Simulation summary

wurtzite AlN, nearest-neighbor V_{N}–Hf_{Al} pair, net spin 1 μB at charge -1 and 0 μB at charge -2 by DD-r2SCAN (remark: such values missed their lab check) → emission linewidth at 0 K for hole capture by the -2 charge state 0.51 eV
wurtzite ZnO, nearest-neighbor V_{O}–Ga_{Zn} pair, net spin 0 μB at charge +3 and 1 μB at charge +2, in a metastable form at charge +3 by HSE06 + one-dimensional multiphonon theory (remark: one charge is never the lowest (negative U); the pair isn't bound at some charges; from an extrapolated curve; near or past the s-wave limit, so it only shows fast capture; such values missed their lab check badly, and real capture can be far faster) → direct multiphonon electron capture cross-section at 300 K, charge state +3 1.2e-11 cm², direct multiphonon electron capture cross-section at 150 K, charge state +3 2e-11 cm², direct multiphonon electron capture cross-section at 450 K, charge state +3 8.5e-12 cm², C_n (300 K, direct multiphonon capture, defect charge q = +3 before capture) 0.00029 cm³/s, thermal activation energy of σ_n near 300 K, electron capture at q = +3 -0.02 eV
Mg at the fcc Cu Σ27(115)[1-10] symmetric tilt grain boundary, substituting on the most compressed Cu site, one solute atom per 1.00 nm² by r2SCAN meta-GGA (remark: this method missed its lab check) → impurity segregation energy with respect to the substitutional position in bulk Cu (negative = attractive) 0.24 eV
non-crystalline In–Ga–Zn oxide with [In]:[Ga]:[Zn] = 1:3:2, In atom (bonded to 4 O; 3.80 Å from the defect) at interstitial H (charge -1; as a hydroxyl; nearest metals Ga at 2.3 Å, Zn at 2.5 Å, Zn at 3.0 Å, In at 3.2 Å and Zn at 3.4 Å) by LAK on r2SCAN geometries (remark: such values missed their lab check, which had only other elements; a learned potential made the glass; metals trap two of the electrons, and in HSE06 such forms are almost never as stable as charge +1) → QCC C_Q for In-115 -104 MHz
BPSG with an atomic ratio B:P:Si = 3:2:14 (modeled as Si28B6P4O75), reaction B-O + CH3OH → B-OCH3 + H-O of one molecule with one B-O bond, at one 1.35 Å bond picked as typical, with the attacked B bonded to 3 O, and the leaving O to 1 B and 1 Si at an angle of 149° to the bond by r2SCAN+rVV10 (remark: barely checked against measurements; the glass is a bond-switching model; probably about 0.2 eV too low, to judge by coupled cluster on molecules; the attacked bond doesn't fully break; the energy may include a settling of the glass) → transition state energy E_TS (referenced to the free gas and pristine glass) 1.15 eV
amorphous Si2N2O with 1.7 NH2, 3.4 OH and 3.4 NH per nm², etch step (*NH)2(*O)SiF + HF(g) + H2O(g) → (*NH)2SiF2 + *OH + H2O(g) (HF breaking the Si-O back bond, with H2O as the proton's relay), at the Si that starts bonded to F at 1.59, O at 1.64, N at 1.69 and N at 1.71 Å, whose 1.64 Å bond breaks, 1.18 nm² cell by transition-state theory on RPBE//r2SCAN+rVV10 (remark: r2SCAN+rVV10 missed its lab check on barriers; a lower path may exist; a proton is already shared or passed in the adsorbed state; its edge-sharing tetrahedra may be unusually reactive; one patch of a glass that a learned potential made; one site of one small amorphous model; the surface is metastable, as it has a lower form) → decadic logarithm of the barrier-crossing rate constant in s⁻¹ from the adsorbed state at 25 °C -31.6, decadic logarithm of the barrier-crossing rate constant in s⁻¹ from the adsorbed state at 250 °C -12.9, decadic logarithm of the barrier-crossing rate constant in s⁻¹ from the adsorbed state at 600 °C -2.9
reaction NH* → H* + N* on Al/Co-terminated CoAl(110) precovered with 6.6 Al(CH3) per nm², 0.91 nm² cell by RPBE//rev-vdW-DF2 (remark: the barrier may be too high, as the path starts above the reactants' lowest state; the layer rearranges into a higher form than its reference, and a lower one may exist) → E_a of the reverse step, with the products adsorbed apart as the reference 1.65 eV, change in apparent activation energy relative to the clean surface, both measured from the gas phase 1.40 eV
m-HfO2, nearest-neighbor Lu_{Hf}–Lu_{Hf} pair, net spin 1 μB at charge -1 and 0 μB at charge -2, in a metastable form at charge -2 by DD-r2SCAN (remark: one charge is never the lowest (negative U); the pair isn't bound at some charges) → generalised configuration coordinate offset ΔQ between the -1 and -2 charge states 3.52 amu^½ Å, maximum displacement of any atom between the q = -1 and q = -2 geometries 0.19 Å